Computed values

Q: What does r²SCAN+rVV10, against HSE06's band edges give for a Sb substitutional on Te (Sb_Te) in monoclinic GaAl2Te3 in C2/m, monoclinic?
A: The donor ionisation energy (E_C − E_D) is 1.95 eV, the acceptor charge transition level referenced to the VBM is 0.45 eV, the depth of the deepest CTL from the closest band edge is 0.45 eV, the acceptor-related photoluminescence band maximum ħω_max is 1.25 eV and the classical carrier capture barrier ΔE_b is 1.31 eV.